Formula; System; Method; Remark; log10 of the rate per empty site in s⁻¹ for gas-phase reactant at 1 Torr crossing the barrier at 25 °C; log10 of the rate per empty site in s⁻¹ for gas-phase reactant at 1 Torr crossing the barrier at 250 °C; log10 of the rate per empty site in s⁻¹ for gas-phase reactant at 1 Torr crossing the barrier at 600 °C; log10 of the rate constant (s⁻¹) from the adsorbed state at 25 °C; log10 of the rate constant (s⁻¹) from the adsorbed state at 250 °C; log10 of the rate constant (s⁻¹) from the adsorbed state at 600 °C
amorphous SiO2 with 4.1 OH per nm²; "etch step (*O)2SiF2 + HF(g) → (*O)SiF3 + *OH (HF breaking the Si-O back bond, with a neighbouring group of the surface as the proton's relay; once the site has reacted with 1 HF), at a site where one Si atom starts bonded to F at 1.57, F at 1.58, O at 1.59, O at 1.61 Å, 1.45 nm² cell"; transition-state theory on ωB97M-V//r²SCAN+rVV10; "r2SCAN+rVV10 missed its lab check on barriers; a lower path may exist; one patch of a glass that a learned potential made; one site of one small amorphous model; the surface is metastable, as it has a lower form"; -22.6; -11.7; -5.9; -21.8; -7.0; 0.9